Computed values

optPBE-vdW run on scheelite-type calcium molybdate (I41/a), Lu substituting for Ca (Lu_Ca), 12.5% Lu finished: total magnetic moment per cell = 0.983 Bohr magnetons, max. atomic spin moment ms = 0.288 Bohr magnetons
PBEsol run on molybdenum dichloride dioxide, H substituting for O (H_O) (site 2 of 2) in a sheet, 1 in 8 (remark: doubtful: the moment doesn't fit the electron count, so bands are partly filled on this k-mesh) finished: total magnetic moment per cell = 0.556 Bohr magnetons, max. atomic spin moment ms = 0.126 Bohr magnetons
rVV10 run on I6VZr (P-31m), neutral missing I atom (Va_I), 24-atom cell (remark: not the ground state) finished: total magnetic moment per cell = 8 Bohr magnetons, max. atomic spin moment ms = 2.523 Bohr magnetons
SCAN+rVV10 run on α-Cl3NY2, neutral missing Cl atom (v_Cl) (8-fold site), 24-atom cell (remark: doubtful) finished: total magnetic moment per cell = 1 Bohr magnetons
r²SCAN+rVV10 run on delafossite AgInO2 (R-3m), Mn substituting for In, 1 in 7 finished: total magnetic moment per cell = 4 Bohr magnetons, max. atomic spin moment ms = 3.509 Bohr magnetons
DD-RSH-CAM run on At2Cl2Cs2Pb (I4/mmm), neutral missing Cs atom (v_Cs), 35-atom cell (remark: doubtful) finished: total magnetic moment per cell = 1 Bohr magnetons
LDA run on tetragonal SiS2 (I-42d), Pd substituting for Si, 1 in 8 finished: total magnetic moment per cell = 1.998 Bohr magnetons, max. atomic spin moment ms = 0.527 Bohr magnetons
RS-DDH run on Bi2O9Si3 (P63/m), Nb substituting for Bi (Nb_Bi), 1 in 4 finished: total magnetic moment per cell = 2 Bohr magnetons, max. atomic spin moment ms = 1.470 Bohr magnetons
TASK run on BrCl2HRb4 (P2/m), neutral missing Rb atom (v_Rb) (next to 2 Br, 3 Cl and 1 H), 32-atom cell finished: total magnetic moment per cell = 1 Bohr magnetons
r2SCAN run on Mg2C (Fm-3m), Rh substituting for Mg, 2.5% Rh (remark: doubtful: the cell's symmetry or starting geometry may have kept it from a lower structure) finished: total magnetic moment per cell = 3 Bohr magnetons, max. atomic spin moment ms = 1.229 Bohr magnetons
PBEsol run on Al4As7In4P (R3m), neutral missing In atom (v_In) (site 1 of 4), 48-atom cell (remark: doubtful) finished: total magnetic moment per cell = 0.141 Bohr magnetons, max. atomic spin moment ms = 0.035 Bohr magnetons
r²SCAN+D3(BJ) run on In8Te3Se4S (P3m1), P substituting for Se (site 3 of 4), 1 in 12 (remark: doubtful: the moment doesn't fit the electron count, so bands are partly filled on this k-mesh) finished: total magnetic moment per cell = 0.556 Bohr magnetons, max. atomic spin moment ms = 0.130 Bohr magnetons
r2SCAN run on InNaO6Si2 pyroxene, B substituting for Si (B_Si), 1 in 8 finished: total magnetic moment per cell = 1 Bohr magnetons, max. atomic spin moment ms = 0.600 Bohr magnetons
r2SCAN run on As3Cs2 (Fmmm), Sn substituting for As (Sn_As) (site 2 of 2), 1 in 18 finished: total magnetic moment per cell = 1 Bohr magnetons, max. atomic spin moment ms = 0.144 Bohr magnetons
HSE06 run on NbV2Al (Fm-3m), Mo substituting for Nb, 1 in 8 (remark: doubtful) finished: total magnetic moment per cell = 0.500 Bohr magnetons, max. atomic spin moment ms = 2.352 Bohr magnetons
AK13 run on chalcopyrite zinc tin antimonide, Nb substituting for Sn (Nb_Sn), 1 in 8 (remark: doubtful: the moment doesn't fit the electron count, so bands are partly filled on this k-mesh) finished: total magnetic moment per cell = 1.25 Bohr magnetons, max. atomic spin moment ms = 1.389 Bohr magnetons